DFT results

| Crystal | Symmetry | System | Method | Remark | Result |
|---|---|---|---|---|---|
| V5Si | Cmmm | - | PBEsol | - | softest optical mode frequency at q = 0 (negative if unstable) 136.7 1/cm |
| B3 BeS | - | under biaxial strain of +1% in the (110) plane | OFR2 | - | E$_{strained}$ − E$_{unstrained}$ 1.785 meV per atom; mean in-plane normal stress in the tension-positive convention 2.096 GPa |
| CuNb$_{2}$CS$_{2}$ | P3m1, #156 | P = 10 GPa | HSE06 | without LO-TO splitting | maximum zone-center phonon frequency (no LO-TO splitting) 691 1/cm |
| Zr2SnSe3Te3 | P3m1 | - | rVV10 | - | softest optical mode frequency at q = 0 (negative if unstable) 12.72 1/cm |
| lutetium copper gallium sulfide (LuCu$_{2}$GaS$_{4}$) | I$\bar{4}$, #82 | - | PBEsol | - | G$_{Hill}$ 17.75 GPa; Hill-averaged Young's modulus 49.59 GPa; elastic stiffness constant C$_{11}$ 93.75 GPa; elastic stiffness constant C$_{12}$ 69.52 GPa; elastic stiffness constant C$_{13}$ 72.37 GPa |
| intermetallic TiRu$_{3}$Al$_{2}$ | Cmmm, #65 | - | HSEsol | - | average volume per atom 13 A^3/atom |
| ordered SnSe$_{1.75}$S$_{0.25}$ | Cm, #8 | - | r2SCAN+rVV10 | - | calculated density 5.650 g/cc; ⟨d$_{NN}$⟩ 2.682 angstrom; lattice constant a 25.71 angstrom; b-axis lattice constant 3.806 angstrom; c lattice constant 6.587 angstrom; lattice angle β of the conventional cell 104.8 ° |
| intermetallic MoPt | Pmma, #51 | under uniaxial strain of +0.5% in the [001] direction | HSE06 | - | softest optical mode frequency at q = 0 (negative if unstable) 98.54 1/cm |
| intermetallic CaPt$_{3}$Al$_{2}$ | P6/mmm, #191 | - | PET-OMat-S (machine-learned potential) | - | G$_{Hill}$ 71.80 GPa; Hill-averaged Young's modulus 181.6 GPa; elastic stiffness constant C$_{11}$ 218.7 GPa; elastic stiffness constant C$_{12}$ 61.12 GPa; elastic stiffness constant C$_{13}$ 85.38 GPa; elastic stiffness constant C$_{33}$ 268.7 GPa |
| yttrium palladium oxide (Y$_{2}$Pd$_{2}$O$_{5}$) | P4$_{2}$/m, #84 | - | r2SCAN | - | calculated density 6.972 g/cc; ⟨d$_{NN}$⟩ 2.082 angstrom; lattice constant a 6.405 angstrom; c lattice constant 5.465 angstrom; average bond length from Y to its 8 closest atoms 2.431 angstrom |
| BaSr3SbBr5 | Imm2 | - | r2SCAN | - | average bond length from Ba to its 6 closest atoms 3.358 angstrom |
| intermetallic CaCu$_{2}$Sn$_{2}$ | C2/m, #12 | - | HSE06 | - | calculated bandgap energy 0.0 eV |
| AlBN$_{2}$ | P$\bar{4}$m2, #115 | under biaxial strain of +0.75% in the (110) plane | PBEsol | - | average volume per atom 8 A^3/atom |
| intermetallic Hf$_{2}$WGa$_{3}$ | R$\bar{3}$m, #166 | with the lattice vectors of Hf$_{2}$WAl$_{3}$ | mBEEF | - | electronic DOS in a window of about ±0.2 eV centered on the Fermi energy 0.519 states/eV per atom |
| MgLaCuZn | F-43m | - | r2SCAN | - | formation energy -0.2 eV per atom |
| lithium aluminum tin oxide (LiAlSn$_{2}$O$_{6}$) | R3, #146 | - | r2SCAN | - | calculated density 5.777 g/cc; ⟨d$_{NN}$⟩ 1.940 angstrom; lattice constant a 5.120 angstrom; c lattice constant 13.96 angstrom; average bond length from Sn to its 6 closest atoms 2.073 angstrom |
| intermetallic Pt$_{10}$InSn | C2/m, #12 | - | TPSS | doubtful: it includes the strain energy of another functional's geometry | formation energy -0.2 eV per atom |
| lutetium lanthanum carbide (LuLaC$_{2}$) | R$\bar{3}$m, #166 | - | LDA | - | electronic DOS in a window of about ±0.2 eV centered on the Fermi energy 1.263 states/eV per atom |
| Sb$_{3}$Al$_{2}$N$_{5}$ | I$\bar{4}$m2, #119 | - | HSE06 | - | formation energy 0.0 eV per atom |
| tantalum vanadium carbide (TaVC) | P31m, #157 | - | PBEsol | - | bulk modulus B 271 GPa |
| Ag4Ge2S4TeSe | Cm | - | HSE06 | - | average bond length from Se to its 4 closest atoms 2.616 angstrom; average bond length from Te to its 4 closest atoms 2.722 angstrom |
| CsAsS$_{2}$ | R$\bar{3}$m, #166 | - | PBEsol | - | electron band mass 0.21 m_e |
| NaIBr$_{2}$ | C2/m, #12 | - | BLYP | - | average volume per atom 42 A^3/atom |
| LiH3S2 | C2/m | - | rVV10 | - | electron band mass 0.47 m_e |
| Al$_{2}$GaNP$_{2}$ | Imm2, #44 | - | vdW-DF2 | - | electron band mass 0.15 m_e |
| intermetallic Sc$_{2}$RuCo | Fm$\bar{3}$m, #225 | - | PBEsol | - | average volume per atom 15 A^3/atom |
| tetragonal VLi₂RbO₄ | #121 | keeping the KLi₂VO₄ lattice | r2SCAN | - | softest optical mode frequency at q = 0 (negative if unstable) 114.9 1/cm; direction-averaged optical dielectric constant 3.170; zero-frequency electronic refractive index (directional average) 1.780; double refraction (n$_{e}$ − n$_{o}$) 0.047 |
| TiZrGe$_{2}$O$_{8}$ | I$\bar{4}$, #82 | - | rigid-ion Morse (force field) | - | average volume per atom 11 A^3/atom |
| AgRbH$_{2}$Br$_{4}$ | I222, #23 | - | PBEsol+D3 | - | formation energy -0.9 eV per atom |
| Zn$_{2}$CdS$_{2}$Se | C222, #21 | - | PET-MAD-S 1.6 (machine-learned potential) | - | average volume per atom 20 A^3/atom |
| Ga3NP2 | Imm2 | - | r2SCAN | - | calculated E$_{g}$ (direct) 0.699 eV |
| strontium mercury magnesium phosphide (Sr$_{3}$Hg$_{2}$Mg$_{2}$P$_{4}$) | P$\bar{3}$m1, #164 | - | HSE06 | - | average volume per atom 25 A^3/atom |